formula & symmetry & case & functional & result & experiment \\
\hline
SiTi & Cmmm & - & AM05 & density of states N(E) averaged over approximately E$_{F}$ ± 0.2 eV 0.544 states/eV per atom & - \\
rutile F$_{2}$Mg & - & - & DFT-r2SCAN & average high-frequency dielectric constant 1.951; directionally averaged long-wavelength refractive index 1.397; refractive index difference n$_{e}$ − n$_{o}$ 0.013 & electronic permittivity 1.9 (rutile), refractive index 1.389 (polycrystal, at 587.6 nm, hot-pressed), size of the birefringence 0.012 (single crystal, at 589.3 nm) \\
MoReS$_{2}$Te$_{2}$ & Imm2 & v$_\text{Te}^{0}$ center (next to 1 Mo and 2 Re), simulation box of 24 atoms & DFT-PBEsol & density of states N(E) averaged over approximately E$_{F}$ ± 0.4 eV 0.394 states/eV per atom & - \\
AlLi & R-3m & with +2% equibiaxial strain applied parallel to (111) & WC & density of states N(E) averaged over approximately E$_{F}$ ± 0.4 eV 0.186 states/eV per atom & - \\
FeNi$_{2}$Pt & Pmmm & - & SevenNet-l3i5 (machine-learned potential) & lowest optical phonon frequency at Γ (imaginary shown as negative) 77.10 1/cm & - \\
HfSiTa & Fmmm & (1 1 0) surface plane, 8.9 Å thick film & SevenNet-l3i5 (machine-learned potential) & specific surface energy 2.1 J m-2 & - \\
MgCdS2 & P3m1 & - & DFT-PBE & calculated widest band gap in the vicinity of the Fermi level 1.917 eV; calculated E$_{LUMO}$ − E$_{HOMO}$ 1.917 eV & - \\
nevskite (BiSe) & - & Sb$_\text{Bi}$ center (site 2 of 3), doped with 4.17% antimony & PBE+D3(BJ) & calculated E$_{LUMO}$ − E$_{HOMO}$ 0.000 eV & - \\